{"formula": "4H-carborundum", "case": "N_i–C_i center, 4H polytype, charge -1, C1 symmetry, local vibrational mode: the 3rd highest of 7", "xc": "DFT-r2SCAN", "isotopic shift in harmonic frequency on replacing the defect's ¹⁴N with ¹⁵N [1/cm]": -8.3, "harmonic isotope shift ν(¹³C) − ν(¹²C) for substitution of the defect C atom [1/cm]": -2.9, "change in harmonic vibrational frequency when carbon-13 replaces one carbon-12 atom 1.45 Å from the defect's nitrogen [1/cm]": -23.6}
{"formula": "cubic diamond (carbon)", "case": "Ca_C, defects of charge -2, ignoring scattering from mobile carriers", "xc": "PBEsol (partly with r2SCAN force constants) + T-matrix and Boltzmann transport", "remark": "the same calculation in r2SCAN missed its lab check on dopants that give free carriers; from a small supercell, whose images affect the defect strongly", "lattice thermal conductivity κL (300 K, 1e17 defects/cm³) [W/m·K]": 2300, "kL (300 K, defect conc. 1e18 cm⁻³) [W/m·K]": 2170, "κL at 300 K with 1 × 10¹⁹ defects/cm³ [W/m·K]": 1480, "phonon thermal conductivity at 300 K and a defect density of 1 × 10²⁰ cm⁻³ [W/m·K]": 462}
{"formula": "α-quartz SiO2", "sg": "P3221", "case": "Zr on Si's site next to interstitial O, charge +2, spin 1, about C1 symmetry", "xc": "DD-PBE0 on HSE06 geometries", "total oxygen spin population [electrons]": 1.98, "total silicon spin population [electrons]": 0.02, "total zirconium spin population [electrons]": 0.00}
{"formula": "host Ga-O bond close to the interface of an amorphous HfO2 film on amorphous InGa3Zn2O8", "case": "1.6 Å into the amorphous InGa3Zn2O8 from interface 2, total charge 0, reaction: Ga-O + H2O → Ga-OH + H-O", "xc": "r2SCAN+rVV10", "remark": "one path at one site in one model; not checked against measurements", "Ea (forward) [eV]": 2.29, "reverse barrier [eV]": 2.14, "reaction energy ΔEr (EFS − EIS) [eV]": 0.14}
{"formula": "low-density a-InGaZnO4 (ρ = 5.24 g/cm³)", "case": "In atom (neighbours O at 2.04, 2.09, 2.10 and 2.10 Å; nearest metal Zn at 3.21 Å; 4.87 Å from the defect) at an O vacancy (charge +1; the missing O was bonded to 1 Ga and 2 Zn; nearest metals Ga at 1.9 Å, Zn at 2.3 Å, Zn at 2.3 Å, Zn at 3.1 Å and In at 3.7 Å)", "xc": "HSE06 on r2SCAN geometries", "remark": "not checked against measurements; a learned potential made the glass; this method's Ga and In couplings were 30 to 70% too small in two measured radicals; the isotropic part lacks core polarization; this form is never the stable one in HSE06", "isotropic hyperfine parameter a for In-115 [MHz]": 40.8, "A_min(¹¹⁵In) (hyperfine principal value of smallest magnitude) [MHz]": 40.0, "¹¹⁵In hyperfine interaction along the principal axis of second-strongest coupling [MHz]": 40.3, "¹¹⁵In hyperfine interaction along the principal axis of strongest coupling [MHz]": 42.0}
{"formula": "Si(100) (2×1) reconstructed surface with every dimer atom capped by one H", "case": "reaction Si-H* + Ru(EtCp)2 → Si-Ru(EtCp)* + EtCpH (Ru(EtCp)2 = bis(ethylcyclopentadienyl)ruthenium) at a full inhibitor layer of butylphosphonic acid (bound by BuPO3H2 + H* → PC4H10O3* + H2; 5.1 per nm²), less one molecule per cell,, in-plane cell area 1.18 nm²", "xc": "optB88-vdW//r2SCAN+rVV10", "remark": "not checked against measurements; a structure isn't fully relaxed; a surface atom is drawn up, over an unknown barrier; from a constrained structure, not a true saddle; its electronic state is in doubt; other bonds change too", "ETS − E(separated reactants) [eV]": 5.42, "ΔE‡ (from the adsorbed state) [eV]": 6.44}
{"formula": "m-hafnium dioxide", "case": "V_O–V_O center, charge -3, spin 1/2, on the O site with 4 Hf at a mean 2.20 Å and the O site with 4 Hf at a mean 2.20 Å, about Ci symmetry, nucleus: Hf with 5 O at 2.09 to 2.38 Å, 3.17 Å from the atom with the most spin, mean of 2 alike", "xc": "PBEsol on HSE06 geometries", "∫(ρ↑ − ρ↓) dV over the atom's Voronoi cell [electrons]": 0.128}
{"formula": "thermal ALD of NiSi2 on Si-terminated NiSi2(111) from NiCl2, then Si2H6", "case": "doses: 10 Pa for 2 s then 100 Pa for 10 s, with 5 s purges", "xc": "a mean-field microkinetic model on rev-vdW-DF2 (worse than guessing on published processes)", "remark": "this model missed its lab check; growth from the precursor alone may be false; some by-products' volatility is assumed; saturation is unsure, as dense layers rebuild the surface; self-limited growth, off the film's composition; growth may be false, as a reactant would probably just condense", "net growth per cycle (GPC) of Ni at 100 °C [atoms/nm²]": 0.79, "net growth per cycle (GPC) of Si at 100 °C [atoms/nm²]": 0.43}